Simulation summary

r2SCAN meta-GGA predicts that Ge3Se2S [Amm2] (+1.6% biaxial strain in the (001) plane) has a density of states within about 0.2 eV of the Fermi level of 0.060 states/eV per atom.

r2SCAN meta-GGA gives rhombohedral Ni₂SSe₂ [R3̄m] (at a pressure of 6 GPa) a density of states within about 0.2 eV of the Fermi level of 0.577 states/eV per atom.